Simulation summary

low-density non-crystalline InGaZnO4 (mass density 4.75 g/cm³), H atom (nearest O at 0.973 and 2.36 Å; its O has Ga at 2.07 Å (which has 5 O), Zn at 2.15 Å (4 O), In at 2.32 Å (5 O)) at interstitial H (charge 0; as a hydroxyl; nearest metals Ga at 2.4 Å, Zn at 2.6 Å, In at 2.7 Å, Ga at 3.2 Å and Zn at 3.2 Å) by HSE06 on r2SCAN geometries (remark: a learned potential made the glass; it may ionize in a larger cell) => net s spin on the atom (in its PAW sphere) 0.000 electrons